1. TiCo in Pm-3m: LDA (remark: doubtful) electron spin polarization in an energy window around EF -2.35 %
2. Cd2MgSe3(100) surface in I-4m2, 4.3 Å thick film: HSE06@PBE calculated direct gap Eg,dir 2.989 eV
3. mercuric sulfide(10-10) surface in P63mc, 3.7 Å thick film: LDA VBM depth below vacuum 5.59 eV; vs experiment: HgS (phase not stated): ionisation energy 5.9 eV (photoelectric threshold)
4. Ga5PAs4 in R3m: PBEsol conduction-band effective mass 0.04 m0
5. cubic strontium hafnate in Pm-3m, vanadium replacing hafnium, 1-in-8 replacement: r2SCAN M_tot per cell 1 μB, maximum local spin moment 0.996 μB
6. Pb4Al2TaNbO12 in I4/mmm: PBEsol ΔEf -2.25 eV/atom
7. HfSiC2 in R3m, neutral hafnium vacancy defect, 28-atom cell, μi = μi(pure element): r2SCAN (remark: doubtful: it includes the strain energy of another functional's geometry) ΔEf 7.63 eV
8. Ga2SeS, two-dimensional structure: HSE06@PBE (remark: doubtful) conduction band minimum below the vacuum level 3.66 eV
9. SO6I2 in C2/c: PBE+D3(BJ) conduction-band effective mass 0.86 m0
10. B2 PdAl(110) surface in Pm-3m, 6.5 Å thick film: LDA (VWN) density of electronic states g(E) within roughly 0.2 eV on either side of the Fermi level 0.429 states/eV per atom
11. zinc-blende SnC in F-43m: HSE06 calculated electronic band gap 1.63 eV
12. Si2GeC in P-4m2: optB88-vdW volume 15.5 A^3/atom
13. CsRbSiBrI5 in Imm2: PET-OMat-S+D3(BJ) (machine-learned potential) volume 39.0 A^3/atom
14. Ge3Sn3N8 in C2, neutral nitrogen vacancy defect (site 3 of 4), 28-atom supercell: r2SCAN M_tot per cell 1 μB, maximum local spin moment 0.089 μB
15. KInS2 in R-3m, neutral oxygen interstitial defect, 28-atom cell, μi = μi(pure element): LDA (remark: doubtful: it includes the strain energy of another functional's geometry) ΔEf -1.60 eV
16. InGa2AlSb4 in Pm, lead replacing indium, 1-in-4 replacement: PBE (remark: doubtful) M_tot per cell 0.219 μB, maximum local spin moment 0.016 μB
17. Ge2SSe in Cm, (010) surface, 7.7 Å film: RPBE conduction band minimum below the vacuum level 3.90 eV
18. Ca4SnPbO8 in P2/m: PBE vt (polycrystal) 3.280 km s⁻¹, Debye temperature from elastic constants 453.2 K
19. AgCuAl2 in P2/m, neutral silver vacancy defect, 32-atom cell, μi = μi(pure element): PBEsol+D3(BJ) (remark: doubtful: it includes the strain energy of another functional's geometry) ΔEf 1.37 eV
20. TiGeS2Se2, two-dimensional structure: PBEsol length of lattice vector a 3.537 angstrom, mean nearest-neighbor separation 2.412 angstrom, distance between the outermost atomic planes 2.970 angstrom, average distance from Ti to its 6 nearest neighbors 2.484 angstrom, average distance from Ge to its 6 nearest neighbors 2.504 angstrom
21. Pt4S3Se3Te2 in Pm, neutral selenium vacancy defect (site 2 of 3), 24-atom supercell: vdW-DF-cx density of electronic states g(E) within roughly 0.4 eV on either side of the Fermi level 0.322 states/eV per atom
22. TiCoCuAl(110) surface in P4mm, 7.9 Å thick film: PBE density of electronic states g(E) within roughly 0.2 eV on either side of the Fermi level 0.735 states/eV per atom
23. PtPdSi2 in Pmn21, (100) surface, 5.3 Å film: PBE calculated electronic band gap 0.00 eV
24. Fe2Ni3(001) surface in Immm, 12.7 Å thick film: PBE mean nearest-neighbor separation 2.468 angstrom, extent of the slab's atomic coordinates along the surface normal 11.27 angstrom, min. internuclear distance 2.454 angstrom
25. alpha-titanium in P63/mmc, molybdenum on a lattice site, 1-in-36 replacement: PBE length of lattice vector a 2.930 angstrom, lattice constant c 4.661 angstrom, avg. dopant–NN distance (12 neighbors) 2.890 angstrom, lattice volume change on a per-atom basis -0.365 %
26. rutile germania(001) surface, 5.8 Å thick film: PBE VBM depth below vacuum 7.92 eV
27. MoB2 in P63/mmc: PBE density of electronic states g(E) within roughly 0.4 eV on either side of the Fermi level 0.276 states/eV per atom
28. Cu2GaAlO4 in P-3m1, neutral copper vacancy defect, 32-atom supercell: PBEsol average nearest-neighbor outward relaxation at the defect site 0.044 angstrom, maximum atomic displacement in the host lattice 0.049 angstrom
29. TiNb2Mo2N5 in P3m1: PET-OMat-S (machine-learned potential) polycrystalline shear modulus in the Voigt-Reuss-Hill approximation 186.3 GPa, modulus of elasticity (Hill average) 466.2 GPa, C11 543.7 GPa, C12 175.2 GPa, C13 183.6 GPa, C33 647.4 GPa
30. CoNiCu(11-20) surface in P3m1, 4.9 Å thick film: PBEsol γ_surf 2.46 J/m2
31. Ti2CrN3(010) surface in Immm, 8.4 Å thick film: PBEsol density of electronic states g(E) within roughly 0.2 eV on either side of the Fermi level 0.375 states/eV per atom, electron spin polarization in an energy window around EF -21.55 %, maximum local spin moment 2.755 μB
32. body-centered cubic potassium metal(111) surface, 7.6 Å thick film: RPBE density of electronic states g(E) within roughly 0.2 eV on either side of the Fermi level 0.785 states/eV per atom